r2SCAN predicts that GeLaNi₄ (No. 65) has a density of states within about 0.2 eV of the Fermi level of 0.627 states/eV per atom.
MS1 gives SeSi₂Sn₄Te (No. 187) a density of states within about 0.2 eV of the Fermi level of 0.388 states/eV per atom.
MGGAC predicts that Heusler Co2FeGe (Fm-3m) has a density of states within about 0.2 eV of the Fermi level of 0.150 states/eV per atom, a spin polarisation near the Fermi level of 99.60 % and a largest spin moment on one atom of 3.151 μB.
r2SCAN gives Cu₅Mn (No. 38) (remark: not the ground state) a density of states within about 0.2 eV of the Fermi level of 0.380 states/eV per atom, a spin polarisation near the Fermi level of -19.33 % and a largest spin moment on one atom of 3.959 μB.
HSE06 predicts that Hf3Nb3Ir2 (Pmm2) has a density of states within about 0.2 eV of the Fermi level of 0.570 states/eV per atom.
HSE06 predicts that Mo₂Nb₄Ta₃ (No. 164) (in the unit cell of Nb₄W₃Mo₂) (remark: doubtful) has a density of states within about 0.2 eV of the Fermi level of 0.811 states/eV per atom.
PBEsol+SOC predicts that Fe₃Hf₄Rh (No. 47) has a density of states within about 0.2 eV of the Fermi level of 0.657 states/eV per atom, a largest spin moment on one atom of 0.481 μB and a largest orbital moment on one atom, in size of 0.010 μB.
PBEsol+SOC predicts that CeRu2As2 (I4/mmm) (+2% biaxial strain in the (001) plane) has a density of states within about 0.2 eV of the Fermi level of 1.362 states/eV per atom, a largest spin moment on one atom of 0.495 μB and a largest orbital moment on one atom, in size of 0.409 μB.